Simulation summary

When LaAgOTe [P4/nmm] (temperature: 900, bands: hse06, carriers: holes, doping: 19) is calculated with AMSET without the carriers' screening of phonons (r2SCAN's bands fitted to HSE06's, without spin-orbit coupling), the Seebeck coefficient calculated with AMSET at 900 K and a hole concentration of 10¹⁹ cm⁻³ is 496 uV/K, the peak thermoelectric power factor (PF) for holes calculated with AMSET at 900 K is 12.5 μW/(cm K²), the p-type PF_max (AMSET, best axis, 900 K) is 18.7 μW/(cm K²), the ratio of the maximum p-type power factor along the best axis to the worst-axis power factor at the same carrier concentration (AMSET, 900 K) is 35.3 and the maximum p-type thermoelectric figure of merit at 900 K (assumed κL) is 0.75. When tetragonal MgZn₄Te₅ [I-4] (temperature: 900, bands: hse06, carriers: holes, doping: 19) is calculated with AMSET without the carriers' screening of phonons (r2SCAN's bands fitted to HSE06's, with spin-orbit coupling), the Seebeck coefficient calculated with AMSET at 900 K and a hole concentration of 10¹⁹ cm⁻³ is 434 uV/K, the peak thermoelectric power factor (PF) for holes calculated with AMSET at 900 K is 16.1 μW/(cm K²), the p-type PF_max (AMSET, best axis, 900 K) is 16.7 μW/(cm K²), the ratio of the maximum p-type power factor along the best axis to the worst-axis power factor at the same carrier concentration (AMSET, 900 K) is 1.1 and the maximum p-type thermoelectric figure of merit at 900 K (assumed κL) is 0.86. When wurtzite CdS [P63mc] (temperature: 900, bands: hse06, carriers: holes, doping: 19) is calculated with AMSET without the carriers' screening of phonons (r2SCAN's bands fitted to HSE06's, with spin-orbit coupling), the Seebeck coefficient calculated with AMSET at 900 K and a hole concentration of 10¹⁹ cm⁻³ is 542 uV/K, the peak thermoelectric power factor (PF) for holes calculated with AMSET at 900 K is 14.0 μW/(cm K²), the p-type PF_max (AMSET, best axis, 900 K) is 14.7 μW/(cm K²), the ratio of the maximum p-type power factor along the best axis to the worst-axis power factor at the same carrier concentration (AMSET, 900 K) is 1.1 and the maximum p-type thermoelectric figure of merit at 900 K (assumed κL) is 0.75.